A surface O atom (bonded to Ti, and to Hf of the adsorbate; 0.2 Å below the adsorbate-free surface's top heavy atom) beside the adsorbed product of the step O-H* + HfCl4 → O-HfCl3* + HCl on OH-terminated anatase TiO2(001) (4.7 terminal OH nm⁻²) (coverage 0.78 per nm²) was studied in r²SCAN+rVV10 (remark: the real surface's full reconstruction is left out; the product may have lower forms), where its O-Ti bond distance equals 1.77 Å and its O–Hf bond length to the adsorbate equals 1.95 Å.
A surface O atom (bonded to Ti and 4 Sr; level with the surface's top heavy atom; one of 8 alike) of bare tetragonal SrTiO3(001), SrO-ended was studied in r²SCAN+rVV10 (remark: the real surface's full reconstruction is left out), where its O-Ti bond distance equals 1.92 Å, its shortest O–Sr bond length equals 2.75 Å and its distance from O to its farthest bonded Sr neighbor equals 2.76 Å.
A surface O atom (bonded to 3 Ti, and to Hf of the adsorbate; level with the adsorbate-free surface's top heavy atom) beside the adsorbed product of the step O-H* + Hf(NMe2)4 → O-Hf(NMe2)3* + HNMe2 on TiN(111), with a full layer of O in the places of the next N, and H on one O in three (coverage 1.08 per nm²) was studied in r²SCAN+rVV10 (remark: an idealized termination; the product may have lower forms), where its O-Ti bond distance equals 2.11 Å and its O–Hf bond length to the adsorbate equals 2.08 Å.